Computed values

With r²SCAN+rVV10, we obtain for the reaction N2H4 → NHNH2* + H* (dissociative adsorption) on GaN(10-10) surface, no adsorbates or surface termination groups (slab model with a 0.99 nm² lateral cell) a length of the new H-N bond in the product of 1.02 Å and a length of the new N-Ga bond in the product of 1.97 Å.